Calculated properties

[PBEsol ΔSCF on r2SCAN+rVV10 geometries] fluorinated monoclinic HfO2(-111), with 18.3 F per nm², surface Hf atom (bonded to 3 O and 4 F, and to O of the adsorbate; 2.1 Å below the adsorbate-free surface's top heavy atom) beside intact adsorbed MeOH, coverage 0.76 per nm² (remark: its lab check passed, but had no case like this; the surface is metastable, as it has a lower form; its calibration, in a metal, may not carry over; a bond of the surface opens; less sure for a transition metal in a compound): Hf 4f7/2 BE (vs. E_vac of the adsorbate-free surface, one-point calibration to experiment) = 24.26 eV